DFT results

Bi2LuS4Cl [C2/m]
functional: r²SCAN
volume: 24.4 Å³/atom